First-principles data

crystal & space group & case & method & remark & electron band mass [mₑ] \\
\hline
MgAg$_{2}$SiS$_{2}$TeSe & Cc & - & r²SCAN & - & 0.60 \\
C$_{5}$H$_{16}$N$_{2}$O$_{10}$P$_{2}$ & P$\bar{1}$ & at 2 gigapascals & HSE06+D3(BJ) & doubtful & 7.87 \\